Crystal, Space group, Case, Theory, Remark, Result
gaseous TeH, -, name: tellurium monohydride, CCSD(T)//ωB97X-D3(BJ), -, adiabatic electron affinity (EA_a) 2.00 eV
metallic rhodium, "Fm-3m, no. 225", "free-standing (111) slab, 1.1 nm thick,, 5 atomic layers thick, top surface covered by an ordered oxygen overlayer at 8 atoms nm⁻², T = 300 K, current ∥ [1-21]", PBEsol on rescaled r2SCAN geometries, not checked against measurements; functionals differ widely on its moments, width-normalised ballistic conductance for a chemical potential shift of -0.2 eV 22.2 G₀/nm; width-normalised ballistic conductance for a chemical potential shift of -0.1 eV 23.7 G₀/nm; width-normalised ballistic conductance for a chemical potential shift of +0.1 eV 21.1 G₀/nm; width-normalised ballistic conductance for a chemical potential shift of +0.2 eV 20.9 G₀/nm
NH2 adsorption on diamond(100)-(2 × 1) with both dimer atoms each bearing one H, -, "adsorbed as the whole molecule, 0.99 per square nanometre", r2SCAN+rVV10, not checked against measurements, E_ads (negative for stable adsorption) -0.16 eV
"SiHCH3(a) → CH3(a) + SiH(a), CoSi(100), Co/Si termination", -, -, harmonic transition-state theory on rev-vdW-DF2, this method missed its lab check on barriers, "log₁₀ of the forward rate constant k_f (s⁻¹) at 200 °C 2.2; log₁₀ of the forward rate constant k_f (s⁻¹) at 300 °C 4.0; log₁₀ of the forward rate constant k_f (s⁻¹) at 400 °C 5.3; common logarithm of the rate constant of the back reaction in s⁻¹ per site, at 300 °C and unit coverages 8.2"
gas-phase DI channel e⁻ + GaF2I → 2e⁻ + GaFI⁺ + F, -, -, ωB97M-V//ωB97X-D3(BJ), not checked against measurements, thermodynamic energy threshold E_thr at 0 K 13.17 eV
single H adatom per surface supercell on the Al-terminated (100) face of CsCl-structured NiAl, -, A = 131 Å² per surface cell, PBEsol + Boltzmann transport, the same calculation in r2SCAN missed its lab check on pure metals, "1 - p (0 for a specular surface) 0.048; slope of film resistivity versus inverse thickness per surface, thick-film limit 0.55 μΩ cm nm; diffuse-scattering cross-section of a single defect 3.3 Å²; added resistivity × thickness versus the clean surface, scaled to one defect per nm² 0.38 μΩ cm nm"
amorphous Ta2O5 with 4.7 OH/nm², -, "reaction O-H* + MoF6 → O-MoF5* + HF, 1.27 nm² surface unit cell, gas-phase pressure of 10 Pa", transition-state theory on optB88-vdW//r2SCAN+rVV10, "r2SCAN+rVV10 missed its lab check on sticking probabilities; a lower path may exist; a proton moves first, over the path's highest saddle; one patch of a glass that a learned potential made; other bonds change too; the slab has a lower form", log10(k_rev/s⁻¹) at 250 °C 6.9; log10 of the fraction of impinging molecules that react at 250 °C 0.0
aqueous reaction Si(OH)2(OSiH3)(C(CH3)3) + H2O → Si(OH)3(C(CH3)3) + SiH3(OH), -, "purely implicit solvation in pure water, undissociated molecules at 1 M", ωB97M-V/C-PCM//B3LYP-D4, checked against only a few measurements, reaction free energy at 25 °C 6.8 kJ mol⁻¹
F on O's site in amorphous In-Ga oxide (In:Ga = 2:1), -, "Fermi level at the conduction band minimum, against ½F2 and ½O2", HSE06 hybrid DFT, "a learned potential made the glass; not checked against measurements; some of its traps are shallow in r2SCAN, and may ionise in a larger cell", "formation energy standard deviation among defect sites, charge -1 0.53 eV"
gaseous CH2Cl2, -, name: dichloromethane, binary-encounter-Bethe (BEB) theory on Hartree-Fock orbitals with an ωB97M-V threshold, not checked against measurements, "k_ion (Maxwellian electrons, k_BT = 2 eV) 1.5e-16 m³/s; k_ion (Maxwellian electrons, k_BT = 3 eV) 1.5e-15 m³/s; k_ion (Maxwellian electrons, k_BT = 5 eV) 1.1e-14 m³/s; k_ion (Maxwellian electrons, k_BT = 10 eV) 6e-14 m³/s"
a Si dangling bond (backed by three Si) near the interface of Al2O3 on Si(001), -, "0.9 Å into the Si from interface 1, the upper (001) face of Si against Al2O3, total charge 0, reaction: Si• + NH3 → Si-NH2 + H", r2SCAN meta-GGA, "one path at one site in one model; the bonds that change differ from those named; the released atom ends up bonded, not free; only H's modes are counted; not checked against measurements", "ΔZPE of the forward barrier for H -0.239 eV; zero-point energy of the transition state minus that of the reactant state, with deuterium -0.169 eV; zero-point energy correction to the reverse barrier for hydrogen -0.126 eV; ΔE_ZPE,rev (D) -0.089 eV; ΔZPE of reaction for H -0.113 eV; ZPE correction to the reaction energy (D) -0.080 eV"
gas-phase protolysis Ni(CH2CHCH2)Cp + HI → NiCpI + CH3CHCH2, -, -, ωB97X-D3(BJ), -, ΔS_rxn at 298 K and 1 bar 44.2 J/(mol K); ZPE contribution to the enthalpy of reaction 10.1 kJ mol⁻¹
reduced-density amorphous InGaZnO4 (ρ = 5.24 g cm⁻³), -, "O atom (bonded to 2 Ga and 2 Zn at 1.89 to 2.10 Å), sample 2, generated by quenching, no defect introduced", LAK on r2SCAN geometries, such values missed their lab check; a learned potential made the glass, ¹⁷O quadrupole coupling constant (C_Q) -2.86 MHz
reaction Ir(CH2CHCHCH2)(Cp)* → Ir(CH2CHCCH2)(Cp)* + H* on Ir(211), -, -, rev-vdW-DF2, this method puts whole depositions too far uphill, "reaction energy relative to isolated adsorbed species, without coadsorbate interactions -1.29 eV"
"WF6-adsorbed α-cristobalite SiO2 (101) surface, 4.9 single silanol groups/nm²", -, "adsorbed as the whole molecule, 0.61 per square nanometre", r2SCAN+rVV10, -, net Bader charge of the adsorbate -0.02 e; change in vacuum level on adsorption -0.04 eV
"In-Ga-Zn oxide (amorphous, 2:2:1 metal atomic ratio)", -, "In atom (bonded to 5 O; 3.52 Å from the defect) at interstitial H (charge +1; as a hydroxyl; nearest metals Ga at 2.4 Å, Zn at 2.5 Å, Ga at 2.5 Å, Ga at 2.8 Å and In at 2.9 Å)", HSE06 on r2SCAN geometries, "such values missed their lab check, which had only other elements; a learned potential made the glass; includes a lasting rearrangement of the glass", C_Q (e²qQ/h) of ¹¹⁵In 329 MHz
the gas-phase reaction HfCpCl3 + Si(NH2)4 → Hf(NH2)Cl3 + Si(NH2)3(cyclo[CHCHCHCHCH]), -, second reactant: a molecular model of an amino group; surface modeled: silicon nitride, r2SCAN-D4//ωB97X-D3(BJ), not checked against measurements, ΔH of reaction at 298 K 134.0 kJ mol⁻¹
"In-Ga-Zn oxide (amorphous, 2:1:1 metal atomic ratio)", -, "O atom (neighbours Ga at 1.94 Å (which has 5 O), Zn at 2.04 Å (4 O), Zn at 2.13 Å (4 O), In at 2.16 Å (4 O); 2.65 Å from the defect) at an O vacancy (charge 0; the missing O was bonded to 3 In and 1 Zn; nearest metals In at 1.8 Å, In at 2.0 Å, Zn at 2.1 Å, In at 2.6 Å and Ga at 3.3 Å)", HSE06 on r2SCAN geometries, such values missed their lab check; a learned potential made the glass, ¹⁷O quadrupole coupling constant (C_Q) 2.50 MHz; quadrupole asymmetry parameter η 0.36
"In-Ga-Zn oxide (amorphous, 1:1:2 metal atomic ratio)", -, "Ga atom (bonded to 4 O; 3.97 Å from the defect) at an O vacancy (charge +2; the missing O was bonded to 2 In and 2 Zn; nearest metals Zn at 1.7 Å, In at 2.6 Å, Ga at 3.0 Å, Zn at 3.1 Å and Zn at 3.2 Å)", r2SCAN meta-GGA, "such values missed their lab check; a learned potential made the glass; includes a lasting rearrangement of the glass; the sign means little, as η is near 1", quadrupole interaction constant C_Q of the ⁷¹Ga nucleus 10.2 MHz; quadrupole asymmetry parameter η 0.91
wurtzite zinc monoxide, "P6_3mc, no. 186", "N substituting for O next to an O vacancy, charge +2, spin 1/2, about Cs symmetry, nucleus: Zn with 1 N at 1.94 Å and 3 O at 1.98 Å, 1.94 Å from the atom with the most spin", HSE06 hybrid DFT, the isotropic part lacks core polarization, smallest-magnitude principal value of the ⁶⁷Zn hyperfine tensor -20.7 MHz; intermediate-magnitude principal value of the ⁶⁷Zn hyperfine tensor -21.0 MHz; zinc-67 hyperfine interaction along the principal axis of strongest coupling -27.6 MHz
InP (F-43m) with Cd on 3.12% of the In sites (6.1×10²⁰ cm⁻³), -, "periodic array of neutral dopants, at the undoped r2SCAN+rVV10 lattice, no spin-orbit coupling", LAK on r2SCAN geometries, not checked against measurements, "v_doped/v_undoped (band velocity at the Fermi surface, supercell folding corrected) 0.98; spectral weight retained by the unfolded band at E_F 91 %; Cd-derived fraction of the band at the Fermi level E_F 3.1 %; host band weight on the substitution site before doping (at the Fermi surface) 0.8 %"
hafnium(IV) carbide, "Fm-3m, no. 225", coherent twin on (111) whose composition plane is an anion layer, PBEsol on r2SCAN geometries, not checked against measurements, planar fault energy 1914 mJ/m²
dissociative electron attachment to gas-phase SbF2Cl yielding SbF2⁻ + Cl, -, -, CCSD(T)//ωB97X-D3(BJ), not checked against measurements, thermodynamic energy threshold E_thr at 0 K 2.22 eV
rock salt Al0.67Sc0.33N with La on 2.08% of the cation sites, -, "stress-free, one quasi-random Al31Sc16LaN48 cell", r2SCAN+rVV10, this method missed its lab check, ΔE relative to wurtzite 158.8 meV per formula unit